We ran HSEsol on Ni$_{2}$As [Immm] and found that its calculated E$_{g}$ is 0.0 eV.
When ordered TiSb$_{0.5}$P$_{0.5}$ [P6$_{3}$/mmc] is calculated with DFT-PBEsol, the intrinsic resistivity at 300 K is 28 uOhm cm.
When CuAgHf [I4mm] is calculated with SevenNet-l3i5 (machine-learned potential), the Hill shear modulus is 27.59 GPa, the Hill-averaged Young's modulus is 76.71 GPa, the single-crystal elastic constant C11 is 121.6 GPa, the single-crystal elastic constant C12 is 113.7 GPa, the single-crystal elastic constant C13 is 109.2 GPa and the single-crystal elastic constant C33 is 146.6 GPa.
We ran LDA+U on Co$_{4}$MnSc [F-43m] (on the lattice of YMnCo4) and found that its DOS within ~0.2 eV of E$_{F}$ is 1.385 states/eV per atom, its spin polarisation in the vicinity of the Fermi level is -39.13 % and its maximum atom-resolved spin moment is 3.330 Bohr magnetons.
When Ag$_{4}$BaSb$_{2}$ [R-3m] is calculated with DFT-PBEsol, the volume per atom is 24 A^3/atom.
When Ba3Ga2WO9 [P-3m1] is calculated with DFT-r2SCAN, the volume per atom is 13 A^3/atom.
When BaMgO2 [P3121] is calculated with DFT-PBEsol, the ΔH$_{f}$ is -2.7 eV/atom.
We ran BEEF-vdW on Al$_{2}$Rh [Cmcm] and found that its volume per atom is 14 A^3/atom.
When Au$_{2}$TiMg [P6$_{3}$/mmc] (on the lattice of MgScAu2) is calculated with DFT-PBEsol, the DOS within ~0.2 eV of E$_{F}$ is 0.700 states/eV per atom.
We ran PBEsol on HSE06 bands+SOC on InIrZrMg [F-43m] (+3% biaxial strain in the (001) plane) and found that its directionally averaged electron mobility at 300 K is 33.55 cm2/V·s, its electron mobility μ$_{n}$ (avg. in strained plane, T = 300 K) is 30.75 cm2/V·s, its electron drift mobility at 300 K, perpendicular to the strain plane is 39.14 cm2/V·s, its p-type carrier mobility at 300 K (orientational average) is 76.36 cm2/V·s, its μ$_{p}$ (∥ strained plane, avg., 300 K) is 78.42 cm2/V·s and its μ$_{p}$ normal to the strained plane at 300 K is 72.25 cm2/V·s.
When Al$_{2}$CuLiTe$_{4}$ [I-4] is calculated with DD-RSH-CAM, the calculated lowest direct band-gap energy E$_{dir}$ is 2.862 eV.
When Au$_2$CdCuSc$_2$ [I4/mmm, #139] is calculated with r²SCAN+SOC, the ΔH$_{f}$ is -0.6 eV/atom.